{"compound": "rutile TiO₂", "system": "titanium interstitial", "method": "r2SCAN with HSE06 band edges", "remark": "further charges may be stable", "charge-state transition level (+4/+3) referenced to the VBM [eV]": 2.72, "charge-state transition level (+4/+3) under the CBM [eV]": 0.66, "charge-state transition level (+3/+2) referenced to the VBM [eV]": 2.79, "charge-state transition level (+3/+2) under the CBM [eV]": 0.60}
{"compound": "rock-salt CaS", "space_group": "Fm3̄m", "system": "(210) face, CaS termination above CaS", "method": "r²SCAN", "surface formation energy [J/m²]": 0.82}
{"compound": "Y3Ag2Au", "space_group": "P4/mmm", "system": "(100) surface, ending in Ag2Au over 3 Y", "method": "r²SCAN", "WF [eV]": 4.09}
{"compound": "hexagonal Ir₆Sn₅B₂", "space_group": "P6̄2m", "system": "(101̄1) face, Ir₂SnB termination above Sn and, on the other side, Sn termination above Ir", "method": "r²SCAN", "average surface energy [J/m²]": 1.59, "isotropic part of the mean tensile surface stress [N/m]": 2.0}